Formula; Symmetry; Case; Method; Remark; Result
PSG with a 1:8 P:Si atomic ratio (modeled as Si32P4O74); -; reaction P-O + H2 → P-H + H-O of one molecule with one P-O bond, at one 1.58 Å bond picked for a low transition state, with the attacked P bonded to 4 O, and the leaving O to 1 P and 1 Si at an angle of 143° to the bond; transition-state theory on r²SCAN+rVV10; "not checked against measurements; the glass is a bond-switching model; the highest of 2 saddles; the H passes by way of another atom; a higher saddle may lie on the way; no tunnelling or back reaction"; log10 of the prefactor in s⁻¹ (including the zero-point term, 900 °C) 11.3
TiO2 in the rutile structure; -; (110) film strained 25% of the way to the lattice of MoO2, space group Imma; r²SCAN+rVV10; not checked against measurements; "mean bond length of Ti 1.949 Å; shortest bond of Ti 1.887 Å; effective coordination number of Ti 5.9; largest displacement of Ti from its ideal site 0.09 Å; largest displacement of O from its ideal site 0.01 Å"
the reaction SiBrI3* → SiBrI2* + I* on Si-terminated hexagonal MoSi2(10-11); -; -; RPBE//rev-vdW-DF2; -; energy of the transition state relative to the gas-phase reactant 0.92 eV
bare W(110); -; "reaction [S]* + Ru(tmm)(CO)3 → [S]Ru(tmm)(CO)2* + CO (Ru(tmm)(CO)3 = tricarbonyl(trimethylenemethane)ruthenium) at a full inhibitor layer of butanethiol (bound by BuSH → C4H9* + S* + ½ H2; 2.7 per nm²), 1.48 nm² cell"; rev-vdW-DF2//r²SCAN+rVV10; "not checked against measurements; from a constrained structure, not a true saddle"; "transition-state energy (relative to the separated reactants) 0.76 eV; activation barrier (from the adsorbed state) 1.27 eV"
MgF2 (bulk); P42/mnm; etch reaction MgF2(s) + pyridine(g) → MgF2(py)(g) (py = pyridine); rev-vdW-DF2//r²SCAN+rVV10; only r2SCAN+rVV10 has a lab check's verdict; overall reaction energy per atom removed 2.45 eV
antipolar orthorhombic (Pbca) ZrO2 with Sc on 12.5% of the cation sites and compensating vacancies on 3.12% of the O sites; -; stress-free, one quasi-random Zr28Sc4O62 cell; r²SCAN+rVV10; not checked against measurements; "shortest edge of the pseudocubic cell 5.043 Å; middle edge of the pseudocubic cell 5.110 Å; longest edge of the pseudocubic cell 5.219 Å"
the gas-phase dissociation WF3(NH2)⁺ → WF2(NH2)⁺ + F; -; -; ωB97M-V//ωB97X-D3(BJ); "not checked against measurements; a ground state's spin is unsure"; dissociation energy at 0 K 5.21 eV
reduction [SbF2(OH)4]⁻ + 2 H⁺ + 2 e⁻ → [SbF2(OH)2]⁻ + 2 H2O in aqueous solution; -; -; r²SCAN-D4/SMD//B3LYP-D4 with 12 explicit outer waters; the method's mean absolute error on like measurements is 0.30 V; standard reduction potential vs SHE 0.41 V
free pair of neutral yttrium and osmium atoms; -; lowest electronic state found, head-on collision, by centre-of-mass energy; scalar-relativistic LDA; "not checked against measurements; lacks spin-orbit coupling, which matters here"; "distance of closest approach (at 1 eV) 1.651 Å; distance of closest approach (at 3 eV) 1.611 Å; distance of closest approach (at 10 eV) 1.515 Å; distance of closest approach (at 30 eV) 1.368 Å; distance of closest approach (at 100 eV) 1.154 Å"
Re; P6_3/mmc; I1-type BSF on (0001), under 2% tensile biaxial strain in the plane; PBEsol on r²SCAN geometries; not checked against measurements; fault energy 54.1 mJ/m²
perovskite SrTiO3; -; (111) film at +3% biaxial strain, space group Cc, pseudocubic axes a ≤ b ≤ c; r²SCAN+rVV10; not checked against measurements; "lattice constant a 3.957 Å; lattice constant b 3.960 Å; lattice constant c 3.960 Å; volume per formula unit 61.98 Å³; mean bond angle at the anions that join octahedra 170.5 degrees; largest deviation of a cell angle from 90° 1.6 degrees"
gaseous SiH2(OSiMe3); -; name: dihydrido(trimethylsiloxo)silicon; ωB97M-V//ωB97X-D3(BJ); -; "Si 3p share of the orbital emptied by vertical ionization 61 %; Si 3s share of the orbital emptied by vertical ionization 13 %; O 2p share of the orbital emptied by vertical ionization 12 %; H 1s share of the orbital emptied by vertical ionization 9 %; share of the orbital emptied by vertical ionization that lies outside the free atoms' occupied shells 4 %; root-mean-square radius of the orbital emptied by vertical ionization 1.7 Å"